Calculated properties

Compound	Symmetry	System	Method	Remark	Result
wurtzite magnesium telluride	-	point defect Nd_{Mg}	r²SCAN+rVV10 with HSE06 band edges	further charges may be stable	photoluminescence linewidth at 300 K for recombination of a valence-band hole with the defect in charge state 0 0.26 eV
C	-	B migration by the interstitial mechanism, diamond-cubic, charge +1	CCSD(T) embedded in RPA+	In earlier runs, with the minimum in another orientation, r2SCAN's value in the smaller cell differed from the larger cell's by 0.24 eV	migration energy barrier for 3D percolation 0.58 eV
orthorhombic Si2ON2 (disilicon dinitride oxide)	Cmc2_1	point defect H_{N}	r²SCAN with HSE06 band edges	further charges may be stable	(+2/0) transition level above the valence band 1.99 eV; (+2/0) transition level below the conduction band 4.62 eV; (0/-2) transition level above the valence band 5.00 eV; (0/-2) transition level below the conduction band 1.60 eV
cubic V7Ge	Pm-3	(110)-oriented surface, outermost layer 2 V, subsurface 2 V and VGe	r²SCAN	-	work function Φ 3.9 eV
hexagonal SrAs	P-62m	point defect H_{i}, in the growth regime where the defect forms most readily	r²SCAN+rVV10 with HSE06 band edges	further charges may be stable	defect formation energy of the +1 charge state for EF at the valence band edge 0.95 eV; defect formation energy of the -1 charge state for EF at the valence band edge 0.95 eV
orthorhombic GdAl	Pbcm	(010)-oriented surface, outermost layer Gd, subsurface Al	r²SCAN	-	surface formation energy 1.2 J m-2
TeO2	Fdd2	Mn on Te's site	r²SCAN with HSE06 band edges	-	number of unpaired electrons (q = +3) 0.00; number of unpaired electrons (q = +2) 1; number of unpaired electrons (q = +1) 2; number of unpaired electrons (q = 0) 3; number of unpaired electrons (q = -1) 4; number of unpaired electrons (q = -2) 5
anorthite (CaAl2Si2O8)	P-1	Mg on Al's site, site 2i at 0.02 0.78 0.56	HSE06	further charges may be stable	acceptor ionization energy (0/-1) 1.04 eV; (0/-1) acceptor level below the conduction band 5.69 eV
hexagonal Nd3BeCrS7	P6_3	(10-10)-oriented surface, outermost layer Nd, subsurface S, S and BeS	r²SCAN	-	surface relaxation Δz of the outer Nd atoms (relative to the slab center, outward positive) -0.27 Å
triclinic S4I2O15	P1	-	r²SCAN+rVV10	-	volume 14 A^3/atom
HfZrO4	Pc	Y on Hf's site next to Y on Hf's site, an ordered alloy	HSE06	-	metastable acceptor ionization energy (0/-1) 0.83 eV; metastable (0/-1) acceptor level below the conduction band 4.75 eV; metastable (-1/-2) double acceptor level above the valence band 0.73 eV; metastable (-1/-2) double acceptor level below the conduction band 4.85 eV
monoclinic Ti5TaC4	C2/m	(20-1)-oriented surface, outermost layer Ti, subsurface 2 C	r²SCAN	-	work function Φ 3.5 eV
Ca5Si2O8(CO3)	P21/c	Li on Ca's site, site 4e at 0.33 0.01 0.13	r²SCAN with HSE06 band edges	further charges may be stable	number of unpaired electrons (q = 0) 1; number of unpaired electrons (q = -1) 0.00
rhombohedral Cd4ZnO5	R3m	(11-20)-oriented surface, outermost layer Cd4ZnO5, subsurface Cd4ZnO5, from the bulk band edges	r²SCAN	-	electron affinity 5.6 eV
tetragonal SrCaZn2F8	I-4	(101)-oriented surface, outermost layer CaF, subsurface F, from the bulk band edges	HSE06	-	E_vac − E_VBM 8.6 eV
tetragonal MgNi2O4	I4_1/amd	(110)-oriented surface, outermost layer 2 O, subsurface 2 Ni and, on the other side, outermost layer Mg, subsurface 2 O	r²SCAN	-	average surface energy 1.24 J m-2; mean tensile surface stress averaged over in-plane directions 3.0 N/m
orthorhombic MgB2C2	Cmce	point defect Mg_{i}	r²SCAN with HSE06 band edges	further charges may be stable	number of unpaired electrons (q = +2) 0.00; number of unpaired electrons (q = +1) 1
triclinic SrMoN3	P1	point defect V_{Mo}, Wyck. 1a, frac. coords. 0.48 0.51 0.98	r²SCAN with HSE06 band edges	further charges may be stable	number of unpaired electrons (q = +4) 0.00; number of unpaired electrons (q = +3) 1; number of unpaired electrons (q = +1) 1
CdInPS	R3m	S vacancy	DD-RSH-CAM	-	(+2/0) transition level above the valence band 0.85 eV; (+2/0) transition level below the conduction band 0.94 eV
orthorhombic Rb2VO(P2O7)	P2_12_12_1	(011)-oriented surface, outermost layer O (out of 3 O), subsurface 2 O (out of 3 O) and RbO, from the bulk band edges	HSE06	-	electron affinity 2.6 eV
tetragonal MgHg4Se5	I-4m2	point defect V_{Hg}, at (0, 0, 0.2), Wyckoff 4e, for the growth condition that minimizes the defect's E_f	r²SCAN+rVV10 with HSE06 band edges	further charges may be stable	defect formation energy of the +4 charge state for EF at the valence band edge 0.35 eV; defect formation energy of the +2 charge state for EF at the valence band edge 0.73 eV; defect formation energy of the 0 charge state for EF at the valence band edge 1.37 eV; defect formation energy of the -2 charge state for EF at the valence band edge 1.86 eV
orthorhombic Rb2Pt3US6	Fmmm	(010)-oriented surface, outermost layer a half layer of Rb, subsurface Rb, from the bulk band edges	HSE06	-	electron affinity 1.8 eV
MnNbO4	C2/m	(001) surface, ending in O over O and MnO	r²SCAN+U	-	surface relaxation Δz of the outer O atoms (relative to the slab center, outward positive) -0.03 Å
4H-silicon carbide	P6_3mc	Ge_{Si}–Ge_{Si} complex	HSE06	-	M_tot (q = 0) 0 μB